First-principles data

[GGA-PBE] InSrN [P42/mmc, No. 131], fixed LiSrN cell: elastic stiffness constant C33 = 121.4 GPa, elastic stiffness constant C44 = 54.24 GPa, Poisson's ratio (Hill) = 0.289, polycrystalline longitudinal sound velocity = 5.592 km/s, transverse sound velocity v_t of the polycrystalline aggregate = 3.046 km/s, θ_D from elastic constants = 384.0 K
[PBE0] In2AlP2As [Cm, No. 8], +1% uniaxial deformation along [010]: calculated minimum direct energy gap = 2.498 eV